Calculated properties

According to r²SCAN+rVV10, Rb3NpV2Se6 (C2/m) has a Np 6d projected DOS at the Fermi level (states/eV per Np atom) of 0.11, a Np 5f projected DOS at the Fermi level (states/eV per Np atom) of 0.57, a V 3d projected DOS at the Fermi level (states/eV per V atom) of 2.76 and a Se 4p projected DOS at the Fermi level (states/eV per Se atom) of 0.11.
According to r²SCAN+rVV10, C26H27NO4 (#1) has an atomic volume of 9.0 Å^3/atom.
According to r2SCAN, Ca2MgS3 (P-3m1) has a rate of change of the band gap with pressure of -36.0 meV/GPa, a computed band gap volume deformation potential of 2.40 eV, a computed direct-gap volume deformation potential aV of 1.07 eV and a K of 66.5 GPa.
At the r2SCAN level, RbNa6SbO6 (#166) shows an atomic volume of 13.9 Å^3/atom.
According to r2SCAN, Zr4RhSi (I422) (remark: metallic, and in good metals electrons carry most of the heat) has a κe at 300 K (Wiedemann–Franz, PBEsol) of 7.5 W m⁻¹ K⁻¹, a B/G ratio of 3.60, a compressional wave velocity of 5.08 km/s, a shear-wave speed cs of 2.29 km/s, a mean sound velocity vm of 2.58 km/s, a Debye temperature θD of 285 K and a minimum lattice thermal conductivity of 0.74 W m⁻¹ K⁻¹.
According to r2SCAN, LaMnFeGe2 (#119) has a La 5d projected DOS at the Fermi level (states/eV per La atom) of 0.23, a La 4f projected DOS at the Fermi level (states/eV per La atom) of 0.034, a Mn 3d projected DOS at the Fermi level (states/eV per Mn atom) of 0.18, a Fe 3d projected DOS at the Fermi level (states/eV per Fe atom) of 0.32, a Ge 4s projected DOS at the Fermi level (states/eV per Ge atom) of 0.007 and a Ge 4p projected DOS at the Fermi level (states/eV per Ge atom) of 0.085.
According to r²SCAN+rVV10, SrInAlTe4 (#125) has an In quadrupolar coupling magnitude of 63.8 MHz, a highest zero-field quadrupole resonance frequency of the In nuclei of 10.6 MHz, an aluminum electric field gradient (Vzz) of -0.197 ×10²¹ V/m², an Al-site field-gradient asymmetry parameter of 0.00, an Al quadrupolar coupling magnitude of 0.700 MHz and a highest zero-field quadrupole resonance frequency of the Al nuclei of 0.210 MHz.
According to r2SCAN, FePt6Cu5 (#71) has a density of states at the Fermi energy of 0.44 per eV per atom.
At the r2SCAN level, YFe3Si2 (#194) shows an yttrium electric field gradient (Vzz) of -3.07 ×10²¹ V/m², an Y-site field-gradient asymmetry parameter of 0.00, a silicon electric field gradient (Vzz) of 0.60 ×10²¹ V/m² and a Si-site field-gradient asymmetry parameter of 0.00.
According to r2SCAN, Nb3Ni4Ge4 (Immm) has a Ge 4p PDOS per atom integrated over occupied states of 3.0 and an EF-referenced center of mass of the occupied Ge 4p partial DOS of -4.23 eV.
According to r²SCAN+U, SrMn2CrF8 (#65) has a single-crystal elastic constant C11 of 149 GPa, a single-crystal elastic constant C12 of 12.6 GPa, a single-crystal elastic constant C13 of 74.4 GPa, a single-crystal elastic constant C22 of 125 GPa, a single-crystal elastic constant C23 of 39.5 GPa and a single-crystal elastic constant C33 of 158 GPa.
According to r²SCAN+rVV10, Nb2PtSe6 (#12) (remark: metallic, and in good metals electrons carry most of the heat) has a B/G ratio of 1.87, a compressional wave velocity of 3.18 km/s, a shear-wave speed cs of 1.78 km/s, a mean sound velocity vm of 1.98 km/s, a Debye temperature θD of 209 K and a minimum lattice thermal conductivity of 0.47 W m⁻¹ K⁻¹.